Computed values

PBEsol gives Pd3PtGe2Sn2 [Pm] a ρ_calc of 10.66 g/cm3, a mean nearest-neighbor separation of 2.571 Å, a lattice parameter along the a axis of 6.163 Å, a length of lattice vector b of 3.619 Å, a cell parameter along the c axis of 6.266 Å and an angle between the a and c axes of the conventional cell of 90.10 degrees.

PBE predicts that lanthanum yttriate [P3m1] has a ρ_calc of 6.018 g/cm3, a mean nearest-neighbor separation of 2.333 Å, a lattice parameter along the a axis of 3.812 Å, a cell parameter along the c axis of 6.047 Å and an avg. NN distance at the Y site (4 neighbors) of 2.241 Å.

rev-vdW-DF2 predicts that ordered LiCl₀.₅I₀.₅ [Amm2] has a ρ_calc of 3.044 g/cm3, a mean nearest-neighbor separation of 2.555 Å, a lattice parameter along the a axis of 3.878 Å, a length of lattice vector b of 3.831 Å, a cell parameter along the c axis of 12.94 Å and an average distance from the Li site to the atoms in its nearest-neighbour shell of 3.038 Å.

rVV10 gives Mo₃SnTe₈ [Pm] a ρ_calc of 7.070 g/cm3, a mean nearest-neighbor separation of 2.826 Å, a lattice parameter along the a axis of 6.443 Å, a length of lattice vector b of 3.617 Å, a cell parameter along the c axis of 14.39 Å and an angle between the a and c axes of the conventional cell of 91.04 degrees.

PBEsol predicts that Nb₃HfN₄ [R-3m] has a ρ_calc of 9.962 g/cm3, a mean nearest-neighbor separation of 2.197 Å, a lattice parameter along the a axis of 3.121 Å, a cell parameter along the c axis of 30.43 Å and an avg. NN distance at the Nb site (6 neighbors) of 2.202 Å.

PBE gives Ga6Al2N7P [Cm] a ρ_calc of 5.013 g/cm3, a mean nearest-neighbor separation of 1.967 Å, a lattice parameter along the a axis of 22.15 Å, a length of lattice vector b of 3.275 Å, a cell parameter along the c axis of 5.681 Å and an angle between the a and c axes of the conventional cell of 104.8 degrees.

rev-vdW-DF2 predicts that ordered CdS₀.₅Se₀.₂₅Te₀.₂₅ [P4mm] has a ρ_calc of 6.164 g/cm3, a mean nearest-neighbor separation of 2.653 Å, a lattice parameter along the a axis of 3.878 Å, a cell parameter along the c axis of 12.90 Å and an average distance from the Cd site to the atoms in its nearest-neighbour shell of 2.713 Å.

PBE gives PdCo₃Fe₄ [P4/mmm] a ρ_calc of 8.657 g/cm3, a mean nearest-neighbor separation of 2.468 Å, a lattice parameter along the a axis of 5.800 Å, a cell parameter along the c axis of 2.889 Å and an avg. NN distance at the Pd site (8 neighbors) of 2.591 Å.

PBEsol gives cubic perovskite sodium magnesium trifluoride a ρ_calc of 2.924 g/cm3, a mean nearest-neighbor separation of 2.111 Å, a lattice parameter along the a axis of 3.898 Å and an avg. NN distance at the Na site (12 neighbors) of 2.756 Å. Measurements on it find a = 3.96 Å (cubic perovskite, above 900 C). Measurements on NaMgF3 (neighborite, Pnma) find a density of 3.058 g/cm³ (X-ray density).

r²SCAN gives TiHfScNaO₆ [F-43m] a ρ_calc of 5.365 g/cm3, a mean nearest-neighbor separation of 2.095 Å, a lattice parameter along the a axis of 7.847 Å and an avg. NN distance at the Sc site (12 neighbors) of 2.775 Å.

PBE predicts that AgTi [Pm-3m] has a ρ_calc of 7.311 g/cm3, a mean nearest-neighbor separation of 2.843 Å, a lattice parameter along the a axis of 3.283 Å and an avg. NN distance at the Ti site (8 neighbors) of 2.843 Å.

PBEsol predicts that CsRbBr2 [P4/mmm] has a ρ_calc of 4.322 g/cm3, a mean nearest-neighbor separation of 3.614 Å, a lattice parameter along the a axis of 5.902 Å, a cell parameter along the c axis of 4.171 Å and an avg. NN distance at the Br site (8 neighbors) of 3.614 Å.

PBEsol predicts that Co₂LaSi [R-3m] has a ρ_calc of 7.011 g/cm3, a mean nearest-neighbor separation of 2.456 Å, a lattice parameter along the a axis of 3.985 Å, a cell parameter along the c axis of 14.72 Å and an avg. NN distance at the Co site (6 neighbors) of 2.376 Å.

PBE predicts that Zr₂NbO₆ [P-3m1] has a ρ_calc of 6.271 g/cm3, a mean nearest-neighbor separation of 2.183 Å, a lattice parameter along the a axis of 3.593 Å, a cell parameter along the c axis of 8.796 Å and an avg. NN distance at the Nb site (8 neighbors) of 2.174 Å.

PBE gives Ba2AlNbO6 [P4/mmm] a ρ_calc of 6.172 g/cm3, a mean nearest-neighbor separation of 2.148 Å, a lattice parameter along the a axis of 4.037 Å, a cell parameter along the c axis of 8.097 Å and an avg. NN distance at the Al site (6 neighbors) of 2.036 Å.

PBEsol gives NbCuS₃ [R3c] a ρ_calc of 4.670 g/cm3, a mean nearest-neighbor separation of 2.304 Å, a lattice parameter along the a axis of 6.109 Å, a cell parameter along the c axis of 16.67 Å and an avg. NN distance at the Cu site (6 neighbors) of 2.513 Å.